compound; symmetry; theory; remark; formation enthalpy [eV atom⁻¹]
Mo3W4; I4/mmm; PET-MAD-S 1.6 (machine-learned potential); -; -0.01
BiNiV; P6_3/mmc; r²SCAN; "not the ground state; doubtful"; 0.22